DFT results

According to optB86b-vdW, rhombohedral CsGeI3 (under biaxial strain of -0.5% in the (11-20) plane) has a conduction-band effective mass of 0.22 m₀.
According to PBEsol, cubic LiLaHfTiO6 (F-43m, cubic) (at 2.5 GPa) has a conduction-band effective mass of 0.59 m₀.
According to TASK, 4H-SiC (P63mc, hexagonal) (under biaxial strain of +1.5% in the (0001) plane) has a conduction-band effective mass of 0.34 m₀. Measurements on unstrained SiC (4H, P63mc) find an electron mass of 0.4 m_e (per valley with 3 valleys, used for Richardson constant on (0001)).
According to LDA, rhombohedral PbCaF4 (R-3m, rhombohedral) has a conduction-band effective mass of 0.85 m₀.